TASK gives Be3MgSe4 [P-43m] (+3% biaxial strain in (001), no Poisson relaxation) an electron effective mass m* of 0.42 m₀.